Formula & Symmetry & Case & Method & Remark & Substitution energy [eV] \\
\hline
CsNa$_{2}$As & Pmmn, no. 59 & Na-site Cd (CdNa), 1/16 substitution & HSE06 & - & 0.7 \\
Cs$_{2}$BaCd$_{2}$Se$_{4}$ & C2/m, no. 12 & Se-site Sb (SbSe) (3-fold site), 1/12 substitution & MS1 & doubtful: it includes the strain energy of another functional's geometry & 2.4 \\
HfMoSb$_{4}$ & Cm, no. 8 & Sb-site Bi (BiSb) (next to 3 Hf and 2 Mo), 1/32 substitution & PET-MAD-S 1.6 (machine-learned potential) & - & 0.5 \\
V$_{4}$SnC$_{2}$Se & P$\bar{6}$m2, no. 187 & C-site B ($\mathrm{B_{C}}$), 1/8 substitution & r2SCAN & - & 0.3 \\
HfPdCuGa & F$\bar{4}$3m, no. 216 & Hf-site Zr (ZrHf), 1/8 substitution & HSE06 & - & -0.2 \\
Na$_{3}$GaI$_{4}$ & I4/mmm, no. 139 & Ga-site Zn (ZnGa), 1/4 substitution & PBEsol & doubtful & 0.9 \\
SnPt$_{3}$Se$_{8}$ & P$\bar{3}$m1, no. 164 & Pt-site In (InPt) (site 1 of 2), 1/9 substitution & MS-PBEl & doubtful: it includes the strain energy of another functional's geometry & 0.2 \\
MoP & P3m1, no. 156 & Mo-site Zr (ZrMo), 1/18 substitution & PET-MAD-S 1.6 (machine-learned potential) & - & -0.9 \\